Simulation summary

Task: estimate the HSE06+D3(BJ) result for rhombohedral AlGaSr2 in R3m (remark: doubtful).
Answer: mean Fermi velocity ⟨v_F⟩ 3.301 10⁵ m/s

Q: What does DFT (PBEsol) give for tetragonal Au2RhSc in P4/mmm (remark: doubtful)?
A: The mean Fermi velocity ⟨v_F⟩ is 4.380 10⁵ m/s.